DFT results

Within HSE06 on r²SCAN geometries, an In atom (neighbours O at 2.06, 2.13, 2.17, 2.23, 2.24 and 2.34 Å; nearest metal Ga at 2.84 Å; 5.05 Å from the defect) at an O vacancy holding one H (charge 0; as H on metal; the missing O was bonded to 1 In, 1 Ga and 1 Zn; nearest metals Zn at 1.8 Å, In at 2.4 Å, Ga at 2.8 Å, In at 3.2 Å and Zn at 3.4 Å) in low-density amorphous InGaZnO$_4$ (5.53 g/cm³) (remark: not checked against measurements; a learned potential made the glass; it may ionize in a larger cell; this method's Ga and In couplings were 30 to 70% too small in two measured radicals; the isotropic part lacks core polarization; this form is never the stable one in HSE06) is found to have a ¹¹⁵In Fermi contact hyperfine coupling of 79.9 MHz, a principal ¹¹⁵In hyperfine coupling constant of least magnitude of 78.6 MHz, a middle eigenvalue of the In-115 hyperfine matrix (ordered by magnitude) of 79.2 MHz and a largest-magnitude principal value of the ¹¹⁵In hyperfine tensor of 81.9 MHz.